When the reaction ZrCl3* + F* + SiCl4(g) → ZrCl4* + SiFCl3(g) at a top Zr atom (originally bonded to 6 F; already out on the surface, 6.4 Å from its lattice site) on fluorinated monoclinic ZrO2(-111), with 18.0 F per nm² (in a rebuilt form of the surface, 1.33 nm² cell) is calculated with rev-vdW-DF2//r²SCAN+rVV10 (remark: not checked against measurements; a state may be metastable; the surface has many rebuilt forms, and lower ones may exist; the surface is metastable, as it has a lower form), the reaction energy of the ligand's uptake is 0.03 eV.
We ran rev-vdW-DF2//r²SCAN+rVV10 on the reaction Zr(OH)2* + F* + H2O(g) → Zr(OH)3* + HF(g) at the added Zr atom (originally bonded to 6 F) on β-ZrF4(100) bearing one additional ZrF4 unit (in-plane supercell area: 1.54 nm2) (remark: not checked against measurements) and found that its reaction energy of the ligand's uptake is 0.29 eV.